First-principles data

1. K2TlPO4 (Imm2): PBEsol ε(0) 19.4
2. NaAgO2 (C2/c): PBEsol (remark: without LO-TO splitting) highest Γ-point phonon frequency 581 cm^-1
3. KLi2Sb (Amm2): LMBJ electron band mass 0.32 m_0
4. YZrGe (P4/nmm): PET-OMat-S (machine-learned potential) (remark: without LO-TO splitting) highest Γ-point phonon frequency 226 cm^-1